Computed values

DFT (PBE) gives Sn incorporated on the Ge sublattice (Sn(Ge)) (8-fold site) in Co₃Ge₂ (#187) (sublattice concentration 1/12) a D(E) averaged from about 0.4 eV below to about 0.4 eV above EF of 1.069 states/eV per atom, a spin polarization around the Fermi energy of -43.61 %, a total magnetic moment per cell of 13.24 μB and a maximum local spin moment of 0.958 μB.

DFT (PBE) gives a sheet of NbS2 a D(E) averaged from about 0.4 eV below to about 0.4 eV above EF of 0.522 states/eV per atom.